DFT results

Task: estimate the r2SCAN meta-GGA result for MoPt2-type CrNi2 [Immm].
Answer: average DOS within approximately ±0.2 eV of the Fermi level 0.907 states/eV per atom, mean magnitude of the group velocity on the Fermi surface 2.915 10⁵ m/s, Voigt–Reuss–Hill shear modulus 117.0 GPa, Young's modulus E in the Hill approximation 304.9 GPa, ν (Hill average) 0.303 and longitudinal wave speed c_L in a polycrystal 6.827 km/s

Q: What does DFT (PBEsol) give for hexagonal Sc2Ni2GeSi [P-6m2] (cell parameters taken from Nd2Ni2GeSi)?
A: The average DOS within approximately ±0.2 eV of the Fermi level is 1.029 states/eV per atom.

Q: What does HSE06 hybrid DFT give for monoclinic Zr5Mo [C2/m] (-1.2% biaxial strain parallel to (001))?
A: The average DOS within approximately ±0.2 eV of the Fermi level is 0.885 states/eV per atom, the E_strained − E_unstrained is 3.471 meV per atom and the half-trace of the in-plane stress tensor (compression negative) is -2.272 GPa.

Q: What does HSE06 hybrid DFT give for Ti2Ge [P-62m]?
A: The average DOS within approximately ±0.2 eV of the Fermi level is 0.433 states/eV per atom.

Q: What does HSE06 hybrid DFT give for rhombohedral LaOsH6 [R-3m] (cell parameters taken from ThOsH6)?
A: The average DOS within approximately ±0.2 eV of the Fermi level is 0.015 states/eV per atom.

Q: What does r2SCAN meta-GGA give for cubic Ni3AgN [Pm-3m] (+1.5% biaxial strain parallel to (001))?
A: The average DOS within approximately ±0.2 eV of the Fermi level is 0.707 states/eV per atom, the spin polarization near the Fermi level is -53.48 %, the largest local magnetic moment (spin contribution) is 0.410 μB, the E_strained − E_unstrained is 4.905 meV per atom and the half-trace of the in-plane stress tensor (compression negative) is 4.630 GPa.

Q: What does AM05 give for orthorhombic Lu2PtAl [Amm2]?
A: The average DOS within approximately ±0.2 eV of the Fermi level is 0.841 states/eV per atom and the mean magnitude of the group velocity on the Fermi surface is 2.894 10⁵ m/s.

Q: What does r2SCAN+SOC give for rhombohedral Lu2AsBi [R-3m] (+1.2% biaxial strain parallel to (0001))?
A: The average DOS within approximately ±0.2 eV of the Fermi level is 0.146 states/eV per atom, the E_strained − E_unstrained is 2.940 meV per atom and the half-trace of the in-plane stress tensor (compression negative) is 1.492 GPa.

Q: What does HSE06+D3(BJ) give for 2H-TaS2 [P63/mmc] (-3% biaxial strain in the (0001) plane)?
A: The average DOS within approximately ±0.2 eV of the Fermi level is 0.560 states/eV per atom, the E_strained − E_unstrained is 31.99 meV per atom and the half-trace of the in-plane stress tensor (compression negative) is -10.04 GPa.

Task: estimate the DFT-LDA result for orthorhombic WOF3 [Cmcm] (+0.8% biaxial strain parallel to (100)).
Answer: average DOS within approximately ±0.2 eV of the Fermi level 0.852 states/eV per atom

Q: What does DFT-LDA give for tetragonal Sc3CoIn2 [P4/mmm]?
A: The average DOS within approximately ±0.2 eV of the Fermi level is 0.722 states/eV per atom and the largest local magnetic moment (spin contribution) is 0.001 μB.

Task: estimate the vdW-DF-cx result for hexagonal Au3Pd [P63/mmc] (cell parameters taken from Au3Cu).
Answer: average DOS within approximately ±0.2 eV of the Fermi level 0.295 states/eV per atom